* TlPtAsO6(11-20) slab (P312, no. 149), 10.2 Å film: PBEsol ionization potential 6.8 eV
* HgSe(100) slab (Pmn21, no. 31), 9.8 Å film: PBEsol ionization potential 5.0 eV [measured: HgSe (F-43m): ionisation energy = 5.8 eV (photoelectric threshold)]